Computed values

Formula, Case, Method, Remark, "E_ads,nl (nonlocal dispersion part of the adsorption energy) [eV]"
HBr on clean monoclinic ZrO2(001), "coverage 0.93 per nm², reacted: split into Br (on Zr) and H (on O), 1 Br-H bond opened", r²SCAN+rVV10, "the surface is metastable, as it has a lower form", -0.22